DFT results

r2SCAN meta-GGA run on trigonal InAlSbAs (No. 156), Cd incorporated on the In sublattice (CdIn) (next to 3 As and 1 Sb), 1/9 substitution finished: calculated gap between filled and empty levels = 0.000 eV
PBE+D3(BJ) run on tetragonal MgHg4S5 (No. 119), P incorporated on the S sublattice (PS) (site 2 of 3), with 20% phosphorus finished: calculated gap between filled and empty levels = 0.000 eV
DFT-LDA run on tetragonal Al2PAs (No. 115), neutral As monovacancy (VAs) (site 2 of 2), 24-atom simulation cell finished: calculated gap between filled and empty levels = 0.000 eV
DFT-LDA run on rhombohedral AlIn3NSb3 (No. 160), neutral Al-on-Sb antisite (AlSb), biaxial ε_∥ = +1.2%, (0001) plane in the ordered lattice's basis, cell size 32 atoms finished: calculated gap between filled and empty levels = 0.000 eV
DFT (PBE) run on triclinic In2Ga5As7 (No. 1), neutral Ga monovacancy (VGa) (site 3 of 5), 28-atom simulation cell finished: calculated gap between filled and empty levels = 0.000 eV
DFT (PBEsol) run on trigonal CdZnO2 (No. 156), neutral Cd-on-Zn antisite (CdZn) (site 2 of 2), 32-atom simulation cell finished: calculated gap between filled and empty levels = 0.000 eV
r2SCAN meta-GGA run on Si3C2Ge (C2) finished: calculated gap between filled and empty levels = 0.000 eV
PBEsol+D3 run on rhombohedral LiHgP (No. 160), In incorporated on the Hg sublattice (InHg), +3% biaxial strain in the (111) plane, 1/8 doping finished: calculated gap between filled and empty levels = 0.000 eV
DFT (PBEsol) run on tetragonal GeSi9 (No. 119), Ga incorporated on the Si sublattice (GaSi) (site 4 of 5), with 11.1% gallium finished: calculated gap between filled and empty levels = 0.000 eV
DFT (PBE) run on orthorhombic Ga2AlNAs2 (No. 44), Sn incorporated on the Ga sublattice (SnGa) (next to 4 As), 1/10 substitution finished: calculated gap between filled and empty levels = 0.000 eV
PBE+D3(BJ) run on hexagonal Al2B2N2AsP (No. 187) finished: calculated gap between filled and empty levels = 0.023 eV
HSE06 hybrid DFT run on Cd4ZnSe5 (I-4m2), P substituting for Se (site 1 of 3), 10% P finished: calculated gap between filled and empty levels = 0.000 eV
DFT (PBEsol) run on orthorhombic WMo2Si6 (No. 21), P incorporated on the Si sublattice (PSi) (next to 4 Mo, 5 Si and 1 W), 1/24 substitution finished: calculated gap between filled and empty levels = 0.000 eV
GFN1-xTB (tight binding) run on orthorhombic CSi7 (No. 25) finished: calculated gap between filled and empty levels = 0.000 eV
DFT (PBE) run on zincblende SiGe (No. 216), In incorporated on the Si sublattice (InSi), with 12.5% indium finished: calculated gap between filled and empty levels = 0.000 eV
DFT (PBE) run on SnGe7 (P3m1), neutral Sn vacancy, 32-atom cell finished: calculated gap between filled and empty levels = 0.000 eV
DFT (PBEsol) run on Li2Cu2SeTe (P4mm), Bi substituting for Te, 1 in 4 finished: calculated gap between filled and empty levels = 0.000 eV
HSEsol run on trigonal silicon (Si) (No. 164), neutral vacancy (VSi), 36-atom simulation cell (remark: doubtful: the step to a band edge, which was taken from another method's bands, may not hold here) finished: calculated gap between filled and empty levels = 0.000 eV
DFT-LDA run on rhombohedral InAlSb2 (No. 160), As incorporated on the Sb sublattice (AsSb) (next to 3 Al and 1 In), 1/14 substitution finished: calculated gap between filled and empty levels = 0.000 eV
DFT-LDA run on trigonal Sn3Ge4Si5 (No. 156), neutral Si monovacancy (VSi) (site 2 of 5), 36-atom simulation cell finished: calculated gap between filled and empty levels = 0.000 eV
DFT-LDA run on triclinic InSb3Se3Te3 (No. 1), neutral Te monovacancy (VTe) (next to 2 In and 1 Sb), 30-atom simulation cell finished: calculated gap between filled and empty levels = 0.059 eV
LAK run on monoclinic Ge2STe (No. 8), I incorporated on the S sublattice (IS), (100) biaxial strain ε = -2% ({0001} in hexagonal indices), 8.33% I substitution finished: calculated gap between filled and empty levels = 0.000 eV
DFT-LDA run on orthorhombic sodium nitrite (NaNO2) (No. 44), C incorporated on the N sublattice (CN), with 25% carbon finished: calculated gap between filled and empty levels = 0.599 eV
DFT (PBEsol) run on HfSeTe, Sb substituting for Te in a sheet, 1 in 12 finished: calculated gap between filled and empty levels = 0.000 eV